Crystal, Space group, Theory, Result
titanium trichloride (TiCl3), C2/m, r2SCAN+U+rVV10, occupation n_3d per Ti atom 2.4; occupied Ti 3d band center relative to the valence band maximum -2.57 eV; occupation n_3p per Cl atom 5.4; occupied Cl 3p band center relative to the valence band maximum -3.25 eV
RuCoF6, P1, r2SCAN+U shifted to the HSE06 gap, refractive index at 589 nm at 31° to the c axis 1.77; refractive index for 589 nm light polarised at an angle of 10° to the b-axis 1.80; refractive index for 589 nm light polarised at an angle of 16° to the a-axis 1.85